DFT results

With RPBE, we obtain for Cd diffusion along the Σ5 (210)[001] symmetric tilt grain boundary in fcc Cu (remark: the same calculation in r2SCAN missed its lab check; may depend on the cell's width) a migration barrier of the Cd interstitial or interstitialcy (along [001]) of 1.10 eV and a migration barrier of the Cd interstitial or interstitialcy (along [1-20]) of 1.10 eV.